compound & case & functional & remark & result \\
\hline
a-InGaZnO$_4$ (low density, 5.24 g/cc) & In atom (bonded to 5 O; 3.73 Å from the defect) at an O vacancy holding one H (charge +1; as H on metal; the missing O was bonded to 2 Ga and 1 Zn; nearest metals Ga at 1.7 Å, Ga at 1.8 Å, Zn at 3.4 Å, Ga at 3.9 Å and In at 3.9 Å) & DFT-r2SCAN & such values missed their lab check, which had only other elements; a learned potential made the glass & ¹¹⁵In C_Q 124 MHz; η$_Q$ 0.09 \\
α-quartz silicon dioxide & C dopant on an O site (CO), minimum-energy configuration at every charge state & DFT-HSE06 & not checked against measurements & (−/2−) defect level above the top of the valence band 5.67 eV \\